Simulation summary

* TS of the protolysis GeCl$_{2}$I$_{2}$(g) + HI(g) → GeClI$_{3}$(g) + HCl(g), on the singlet potential energy surface: ωB97X-D3(BJ) interatomic distance R(Ge-Cl) of the cleaving bond 2.40 Å, breaking-bond Ge-Cl MBO 0.59, interatomic distance R(H-I) of the cleaving bond 1.98 Å, breaking-bond H-I MBO 0.37, interatomic distance R(Ge-I) of the incipient bond 2.85 Å, Ge–I Mayer bond order (forming bond) 0.63
* the transition state of the gas-phase ligand exchange RhCl(CO)2 + GeH4 → RhH(CO)2 + GeH3Cl, singlet path, step 1 of 2: ωB97X-D3(BJ) Ge-Cl internuclear distance for the bond formed in going from reactants to products 3.13 Å, MBO of the Ge–Cl bond that forms in the reaction 0.06